DFT results

r2SCAN with HSE06 band edges gives Fe_In in ordered In₀.₂₅Al₀.₇₅As (No. 215) (chemically ordered alloy) (remark: such peaks were too low in GaN; this method missed its lab check on levels) an emission maximum assuming radiative hole capture by a center of charge -1 of 1.03 eV.

r2SCAN with HSE06 band edges predicts that B_Se in ordered ZnSe₀.₂₅S₀.₇₅ (No. 215) (chemically ordered alloy) (remark: a charge may not be stable; such peaks were too low in GaN) has an E_em (radiative e⁻ capture, initial charge 0) of 0.63 eV.

r2SCAN with HSE06 band edges predicts that Pdᵢ in Pb₂ZrTiO₆ (No. 160) (remark: a lower state may be missing; a charge may not be stable; such peaks were too low in GaN) has an emission maximum assuming radiative hole capture by a center of charge +1 of 0.99 eV.

r2SCAN with HSE06 band edges gives P on Al's site in Ga7AlAs8 (F-43m) (an ordered alloy) (remark: such peaks were too low in GaN) an E_em (radiative e⁻ capture, initial charge +2) of 0.67 eV.

r2SCAN with HSE06 band edges predicts that Auᵢ in ordered Ga₀.₇₅Al₀.₂₅P (No. 215) (chemically ordered alloy) (remark: a lower state may be missing; such peaks were too low in GaN) has an emission maximum assuming radiative hole capture by a center of charge -1 of 1.21 eV.

r2SCAN with HSE06 band edges predicts that interstitial Ru in MgAl2O4 spinel (Fd-3m) (remark: a lower state may be missing; an unsure finite-size correction; such peaks were too low in GaN) has an E_em (radiative e⁻ capture, initial charge +3) of 3.58 eV.

r2SCAN with HSE06 band edges + a polaron self-interaction correction predicts that Au on Zn's site in zinc-blende ZnS (F-43m) (remark: such peaks were too low in GaN; this method missed its lab check on levels) has an E_em (radiative e⁻ capture, initial charge 0) of 1.80 eV.

r2SCAN with HSE06 band edges + a polaron self-interaction correction predicts that a Gd dopant on a Ge site in α-quartz GeO2 (P3_121) (remark: such peaks were too low in GaN; this method missed its lab check on levels) has an E_em (radiative e⁻ capture, initial charge 0) of 1.85 eV.

r2SCAN+rVV10 with HSE06 band edges gives interstitial Pd in wurtzite CdSe (P63mc) (remark: a lower state may be missing; such peaks were too low in GaN) an E_em (radiative e⁻ capture, initial charge +1) of 0.76 eV.

r2SCAN with HSE06 band edges predicts that Sn_Zn in ordered Mg₀.₁₂₅Zn₀.₈₇₅Se (No. 216) (atomically ordered alloy, substitution at the 4b Wyckoff site, 4 neighbouring Se atoms, average site–Se distance 2.47 Å) (remark: such peaks were too low in GaN) has an E_em (radiative e⁻ capture, initial charge +2) of 0.83 eV.